Computed values

EV93 run on NiCa2N2 [#139], O-for-N substitution, 1-in-12 replacement finished: net spin magnetisation per cell = 1 μ_B, maximum local spin moment = 1.028 μ_B